First-principles data

With r²SCAN, we obtain for titanium molybdenum antimonide (Ti3Mo3Sb2) (R32) an energy of formation of -0.36 eV/atom.
Calculations on MgIr3 (Imm2) with MS-B86bl yield an energy of formation of -0.21 eV/atom.
With r2SCAN+D3(BJ), we obtain for ordered Mg0.5Hg0.5SiAs2 (I-4) an energy of formation of -0.23 eV/atom.
With BLYP, we obtain for ordered In0.8Al0.2P0.2Sb0.8 (R3m) (remark: doubtful: it includes the strain energy of another functional's geometry) an energy of formation of -0.20 eV/atom.
When LiNbO3 (hexagonal, R3c) is measured, the formation enthalpy is -1365.2 kJ/mol, or -2.8299 eV/atom (298 K). With LAK, we obtain for ilmenite-type LN an energy of formation of -2.74 eV/atom.
With vdW-DF-C09, we obtain for PbGe2Si5 (I-42m) an energy of formation of 0.16 eV/atom.
With DFT-LDA, we obtain for magnesium palladium oxide (Mg2PdO4) (Cmmm) (remark: doubtful: it includes the strain energy of another functional's geometry) an energy of formation of -2.08 eV/atom.
With r2SCAN+SOC, we obtain for LuCuSn intermetallic (P63/mmc) an energy of formation of -0.54 eV/atom.
Calculations on Ti2AlN (R3m) with PET-OMat-S (machine-learned potential) yield an energy of formation of -1.18 eV/atom.
Calculations on ordered In0.6Ga0.2Al0.2Sb (R3m) with r²SCAN yield an energy of formation of -0.23 eV/atom.
Calculations on MnAu5 intermetallic (P-62m) with HSE yield an energy of formation of -0.17 eV/atom.
Calculations on Pd2Co3In3 intermetallic (P-62m) with SOGGA11 yield an energy of formation of -0.03 eV/atom.